DFT results

Within r²SCAN, Sc2GeN (P6_3/mmc) is found to have a lattice constant a of 3.249 Å, a lattice constant c of 13.49 Å, a density of 4.754 g/cm³ and a mean distance to the nearest neighbour of 2.392 Å.

Ge6SiC (P3m1) was studied in r²SCAN, where its lattice constant a equals 3.814 Å, its lattice constant c equals 12.55 Å, its density equals 4.999 g/cm³, its mean distance to the nearest neighbour equals 2.265 Å, its shortest distance from C to its first shell of neighbours equals 1.986 Å and its longest distance from C to its first shell of neighbours equals 1.986 Å.

lead titanium oxide (Pb2Ti3O8) (C2/m) was studied in r²SCAN, where its lattice constant a equals 12.34 Å, its lattice constant b equals 6.024 Å, its lattice constant c equals 5.155 Å, its density equals 6.317 g/cm³, its mean distance to the nearest neighbour equals 2.003 Å and its β of the conventional cell equals 109.7 °.

Within HSE, In2Al4As5Sb (P3m1) (+1% (0001) biaxial strain) is found to have a lattice constant a of 4.201 Å, a lattice constant c of 20.47 Å, a density of 4.425 g/cm³, a mean distance to the nearest neighbour of 2.518 Å, a shortest distance from As to its first shell of neighbours of 2.461 Å and a longest distance from As to its first shell of neighbours of 2.650 Å.